| Formula | Space group | System | Method | Remark | Result |
|---|---|---|---|---|---|
| rhombohedral BaTiO<sub>3</sub> | - | Ru<sub>Ti</sub> defect | r²SCAN with HSE06 band edges | - | unpaired electrons (charge -2) 0.00 |
| BaZnAsF | P4/nmm | Co<sub>Zn</sub> defect | r²SCAN with HSE06 band edges | - | unpaired electrons (charge 0) 3; unpaired electrons (charge -1) 2 |
| Al2S3 | I41/amd | Al on S's site, site 16h at 0 0.02 0.41 | r²SCAN with HSE06 band edges | further charges may be stable | unpaired electrons (charge +3) 0.00; unpaired electrons (charge +1) 0.00; unpaired electrons (charge -1) 2 |
| C<sub>19</sub>H<sub>13</sub>BrO<sub>3</sub>S | P-1 | V<sub>Br</sub> defect | r²SCAN+rVV10 with HSE06 band edges | - | unpaired electrons (charge 0) 1; unpaired electrons (charge -1) 0.00 |
| Li<sub>3</sub>AlN<sub>2</sub> | Ia-3 | V<sub>Li</sub> defect | r²SCAN with HSE06 band edges | further charges may be stable | unpaired electrons (charge 0) 1; unpaired electrons (charge -1) 0.00 |
| Sr<sub>3</sub>Sc<sub>2</sub>O<sub>6</sub> | I4/mmm | Sr<sub>i</sub> defect | r²SCAN with HSE06 band edges | further charges may be stable | unpaired electrons (charge +2) 0.00; unpaired electrons (charge +1) 1 |
| rhombohedral alite (Ca<sub>3</sub>SiO<sub>5</sub>) | - | V<sub>Ca</sub> defect, crystallographic site 9b, atomic coordinates (0.17, 0.83, 0.78) | r²SCAN with HSE06 band edges | The perfect crystal gains by a distortion that a defect or a carrier set off in another calculation, so it is probably unstable at 0 K, and these numbers are for the undistorted form | unpaired electrons (charge +1) 1; unpaired electrons (charge 0) 0.00; unpaired electrons (charge -1) 1; unpaired electrons (charge -2) 0.00 |
| monoclinic HfO<sub>2</sub> | - | Sr<sub>Hf</sub> defect | r²SCAN with HSE06 band edges | further charges may be stable | unpaired electrons (charge +2) 0.00; unpaired electrons (charge 0) 0.00; unpaired electrons (charge -1) 1; unpaired electrons (charge -2) 0.00 |
| GaAlF<sub>6</sub> | R-3 | Mg<sub>Ga</sub> defect | r²SCAN with HSE06 band edges | further charges may be stable | unpaired electrons (charge 0) 1; unpaired electrons (charge -1) 0.00 |
| SrMoO<sub>4</sub> | P2<sub>1</sub>/c | Cl<sub>O</sub> defect, Wyckoff position 4e at (0.34, 0.6, 0.01) | r²SCAN with HSE06 band edges | further charges may be stable | unpaired electrons (charge +1) 0.00; unpaired electrons (charge 0) 1 |
| Cu<sub>2</sub>TiSe<sub>3</sub> | C2/m | Cu<sub>Ti</sub> defect | r²SCAN with HSE06 band edges | further charges may be stable | unpaired electrons (charge -1) 0.00; unpaired electrons (charge -2) 1 |
| Ta<sub>2</sub>PdS<sub>6</sub> | C2/m | W<sub>Ta</sub> defect | r²SCAN+rVV10 with HSE06 band edges | - | unpaired electrons (charge +1) 0.00; unpaired electrons (charge 0) 1 |
| Sc<sub>2</sub>SeS<sub>2</sub> | Immm | Mg<sub>Sc</sub> defect | r²SCAN with HSE06 band edges | further charges may be stable | unpaired electrons (charge 0) 1; unpaired electrons (charge -1) 0.00 |
| Sr<sub>3</sub>Al<sub>3</sub>Ge<sub>2</sub>SbO<sub>14</sub> | P321 | Mn<sub>Sb</sub> defect | r²SCAN with HSE06 band edges | further charges may be stable | unpaired electrons (charge -1) 3; unpaired electrons (charge -2) 4 |
| AlVO<sub>4</sub> | P-1 | H<sub>i</sub> defect | r²SCAN with HSE06 band edges | - | unpaired electrons (charge +1) 0.00; unpaired electrons (charge 0) 1 |
| KLi4NbO5 | P-1 | Ti on Nb's site | r²SCAN with HSE06 band edges | - | unpaired electrons (charge +2) 1; unpaired electrons (charge +1) 0.00; unpaired electrons (charge 0) 1; unpaired electrons (charge -1) 0.00 |
| Mg<sub>2</sub>Cd<sub>3</sub>Se<sub>5</sub> | I-4m2 | V<sub>Cd</sub> defect, Wyckoff position 4e at (0, 0, 0.2) | r²SCAN+rVV10 with HSE06 band edges | - | unpaired electrons (charge +2) 0.00; unpaired electrons (charge -1) 1; unpaired electrons (charge -2) 0.00 |
| BaGa<sub>2</sub>Se<sub>4</sub> | Cccm | vanadium-on-gallium substitution | r²SCAN+rVV10 with HSE06 band edges | - | unpaired electrons (charge +1) 1; unpaired electrons (charge 0) 2; unpaired electrons (charge -1) 3 |
| Sr<sub>2</sub>Zr<sub>7</sub>O<sub>16</sub> | R-3 | V<sub>Zr</sub> defect, crystallographic site 18f, atomic coordinates (0.0, 0.37, 0.89) | r²SCAN with HSE06 band edges | - | unpaired electrons (charge -4) 0.00 |
| MgO | Fm-3m | Co<sub>Mg</sub> defect | r²SCAN with HSE06 band edges | - | unpaired electrons (charge +2) 1; unpaired electrons (charge +1) 0.00; unpaired electrons (charge 0) 3; unpaired electrons (charge -1) 2 |
| beta-BaZrF<sub>6</sub> | - | F<sub>i</sub> defect | r²SCAN with HSE06 band edges | - | unpaired electrons (charge +1) 0.00; unpaired electrons (charge 0) 1; unpaired electrons (charge -1) 0.00 |
| InSb<sub>2</sub>S<sub>4</sub>Cl | C2/m | V<sub>Sb</sub> defect, atomic position 4i: 0.45, 0, 0.22 | r²SCAN+rVV10 with HSE06 band edges | - | unpaired electrons (charge +3) 0.00; unpaired electrons (charge +2) 1; unpaired electrons (charge +1) 0.00; unpaired electrons (charge -3) 0.00 |
| CuNbO<sub>3</sub> | C2/m | C<sub>O</sub> defect, atomic position 4i: 0.13, 0, 0.44 | r²SCAN with HSE06 band edges | further charges may be stable | unpaired electrons (charge +4) 0.00; unpaired electrons (charge +3) 1; unpaired electrons (charge +2) 0.00; unpaired electrons (charge -2) 0.00 |
| SrThBr6 | Pmma | Ta on Th's site | r²SCAN+rVV10 with HSE06 band edges | - | unpaired electrons (charge +1) 0.00; unpaired electrons (charge 0) 1; unpaired electrons (charge -1) 2 |